DFT results

| Crystal | Symmetry | System | Method | Nearest He–Hf separation [Å] | Nearest He–N separation [Å] | Separation of the helium atom from the closest ideal He-neighboring nitrogen lattice site [Å] | Jump length of He [Å] |
|---|---|---|---|---|---|---|---|
| hafnium nitride HfN | Fm-3m, cubic | helium hopping between interstitial positions, at the highest saddle for diffusion in three dimensions, He next to 2 Hf and 2 N | r²SCAN | 1.83 | 1.85 | 1.59 | 2.26 |